a-InGaZnO4 (cooling rate 270 K/ps), O atom (bonded to 2 In and 1 Zn; 2.89 Å from the defect) at interstitial H (charge -1; as H on metal; nearest metals In at 1.8 Å, In at 2.8 Å, Zn at 3.1 Å, Ga at 3.1 Å and Zn at 3.3 Å) / HSE06 on r2SCAN geometries (remark: such values missed their lab check; a learned potential made the glass; usually not the lowest form at this charge) / electric quadrupole coupling constant C_Q of the O-17 nucleus: 4.78 MHz